Computed values

| compound | space group | theory | elastic stiffness constant C46 [GPa] |
|---|---|---|---|
| Sc4ZrCo | C2/m | r2SCAN meta-GGA | -6.2 |